Zr₆GeSb₂ (P31m), neutral Zr antisite on the Sb site, 27-atom supercell by r2SCAN → mean outward NN displacement Δr around the defect 0.018 Å, largest displacement of a host atom 0.183 Å